Simulation summary

| Crystal | Symmetry | Theory | Formation energy [eV/atom] |
|---|---|---|---|
| orthorhombic Zn2BaSb2 | Pnma | DFT (PBEsol) | -0.54 |
| orthorhombic Ga2Co3Mn | Cmmm | r2SCAN meta-GGA | -0.20 |